Simulation summary

- zinc-blende CdTe (space group F-43m), Si on Cd's site: DFT-HSE06 dNN(Si–Te) at q = +2 2.56 Å, displacement of Si from the lattice site in charge state +2 0.01 Å, dNN(Si–Te) at q = +1 2.65 Å, displacement of Si from the lattice site in charge state +1 0.12 Å